{"formula": "V4CuRe3As4", "sg": "I4mm", "xc": "r2SCAN meta-GGA", "remark": "doubtful: the cell and its end members may not have kept one structure", "VCuAs–VReAs mixing energy (P4/nmm endmembers as reference) [meV per atom]": -19.87}
{"formula": "V₂ReCuAs₂", "sg": "Imma", "xc": "DFT-LDA", "remark": "doubtful: it includes the strain energy of another functional's geometry", "VCuAs–VReAs mixing energy (P4/nmm endmembers as reference) [meV per atom]": -50.61}